When a surface N atom (bonded to 3 Al, and to B of the adsorbate; level with the adsorbate-free surface's top heavy atom) beside reacted BCl3 (split into BCl2 (on Al and N) and Cl (on Al)) on bare AlN(10-10) (coverage 1.08 per nm²) is calculated with r2SCAN+rVV10 (remark: other products may be lower), the smallest bond length d(N–Al) is 1.92 Å, the maximum bond distance r_max(N–Al) is 1.96 Å and the r(N_surf–B_ads) is 1.38 Å.